CdSn2Se2Te (space group P3m1)
functional: optB86b-vdW
computed band gap: 0.00 eV

AgTi2 (space group I4/mmm), [001] axis strained uniaxially by -1%
functional: HSE06
density of states within about 0.2 eV of the Fermi level: 0.365 states/eV per atom
mean Fermi velocity: 5.387 10⁵ m/s
energy relative to the unstrained cell: 0.305 meV/atom
uniaxial stress, positive in tension: -0.444 GPa